DFT results

Si: silicon with 3 O added and 1 Si removed, structure 38f54e by PBEsol => E − E<sub>initial</sub> -1.06 eV
SiC: 4H-SiC with 3 O added, structure e896e4 by PBEsol => E − E<sub>initial</sub> -0.14 eV
SiO2: α-quartz with 1 F and 2 H added, in charge state −1, structure 91716b by PBEsol => E − E<sub>initial</sub> -1.70 eV
AlN: AlN with 1 C added, and 1 Al and 2 N removed, in charge state +1, structure bebcb9 by PBEsol => E − E<sub>initial</sub> -1.30 eV